SCAN predicts that RuPtNiAl3 (P4mm) has a density of states within about 0.4 eV of the Fermi energy of 0.287 states/eV per atom.
r2SCAN predicts that Hf3V3C5N (P4/mmm) has a density of states within about 0.4 eV of the Fermi energy of 0.424 states/eV per atom and a max. atomic spin moment ms of 1.365 μB.
PBEsol gives In2Ge2ScGaTe6 (C2) a density of states within about 0.4 eV of the Fermi energy of 0.333 states/eV per atom.
PBEsol gives Nb2Rh2BiSb (P-4m2) a density of states within about 0.4 eV of the Fermi energy of 1.038 states/eV per atom, a degree of spin polarisation around EF of 25.42 %, a maximum zone-centre phonon frequency ω_max of the modelled cell of 219.0 cm^-1, a max. atomic spin moment ms of 0.827 μB and an excess enthalpy over a mechanical mixture of F-43m NbRhSb and F-43m NbRhBi of -3.593 meV/atom.
HSE06 gives WMoPtAl9 (P312, No. 149) a density of states within about 0.4 eV of the Fermi energy of 0.291 states/eV per atom.
WC gives Al2InP3 (P6322, No. 182) a density of states within about 0.4 eV of the Fermi energy of 0.314 states/eV per atom.
rMS-RPBEl gives Co6Zn3Si2Ge (Cmmm, No. 65) a density of states within about 0.4 eV of the Fermi energy of 0.562 states/eV per atom and an excess enthalpy over a mechanical mixture of P4/mmm Co2ZnSi and P4/mmm Co2ZnGe of 9.888 meV/atom.
r2SCAN gives Ta3AlC2 (P63/mmc, No. 194) (under uniaxial strain of +1.5% in the [0001] direction) a density of states within about 0.4 eV of the Fermi energy of 0.162 states/eV per atom, a strain energy of 3.049 meV/atom and a tension-positive uniaxial stress of 5.043 GPa.
HLE17 predicts that ordered In1.5Al0.5P (Ibam, No. 72) (fixed Na3AlP2 cell) has a density of states within about 0.4 eV of the Fermi energy of 0.282 states/eV per atom.
PBEsol predicts that Ti2MoC2Si (P-6m2) has a density of states within about 0.4 eV of the Fermi energy of 0.428 states/eV per atom, a VRH shear modulus G of 139.8 GPa, an E_Hill of 346.4 GPa, an elastic modulus C11 of 382.5 GPa, an elastic modulus C12 of 108.9 GPa and an elastic modulus C13 of 162.9 GPa.
AM05 gives Y2ZrScP2 (Immm) a density of states within about 0.4 eV of the Fermi energy of 1.018 states/eV per atom.
HSE06 gives WRuNi2 (Cmmm, No. 65) a density of states within about 0.4 eV of the Fermi energy of 0.489 states/eV per atom.
optB88-vdW gives Ti2VZn (Cmmm) a density of states within about 0.4 eV of the Fermi energy of 1.405 states/eV per atom.
r2SCAN+rVV10 predicts that Ba3SrCu2O4Se2 (I4mm, No. 107) has a density of states within about 0.4 eV of the Fermi energy of 0.340 states/eV per atom and an excess enthalpy over a mechanical mixture of P4/mmm Ba2CuO2Se and P4/mmm Sr2CuO2Se of 5.825 meV/atom.
AM05 predicts that AlIn3PAs3 (Cm, No. 8) has a density of states within about 0.4 eV of the Fermi energy of 0.474 states/eV per atom.
HSEsol+SOC gives MoCu2Al (Cmmm, No. 65) a density of states within about 0.4 eV of the Fermi energy of 0.213 states/eV per atom.
r2SCAN predicts that CaEuPdPtGe6 (Amm2, No. 38) has a density of states within about 0.4 eV of the Fermi energy of 0.627 states/eV per atom, a degree of spin polarisation around EF of 50.41 %, a VRH shear modulus G of 29.50 GPa, an E_Hill of 79.68 GPa, a maximum zone-centre phonon frequency ω_max of the modelled cell of 246.0 cm^-1 and a max. atomic spin moment ms of 6.841 μB.
optB88-vdW gives Ag10PtAu (Fmmm) (+3% biaxial strain in the (100) plane) a density of states within about 0.4 eV of the Fermi energy of 0.285 states/eV per atom and an average in-plane stress (tensile positive) of 4.655 GPa.
HSE06 predicts that Sc2InN (C2/m, No. 12) has a density of states within about 0.4 eV of the Fermi energy of 0.394 states/eV per atom.
LDA gives ordered W0.25Mo0.75 (C2/m, No. 12) a density of states within about 0.4 eV of the Fermi energy of 0.636 states/eV per atom.
BEEF-vdW predicts that ZrMoSe4 (Pmmn, No. 59) has a density of states within about 0.4 eV of the Fermi energy of 0.625 states/eV per atom.
PBEsol+SOC predicts that NbRhNi4 (F-43m, No. 216) has a density of states within about 0.4 eV of the Fermi energy of 1.210 states/eV per atom.
TPSS gives WMoPt4 (P4/mmm) a density of states within about 0.4 eV of the Fermi energy of 0.700 states/eV per atom.
r2SCAN gives Cu5NiSn2 (I4/mmm, No. 139) a density of states within about 0.4 eV of the Fermi energy of 0.362 states/eV per atom and a maximum zone-centre phonon frequency ω_max of the modelled cell of 231.0 cm^-1.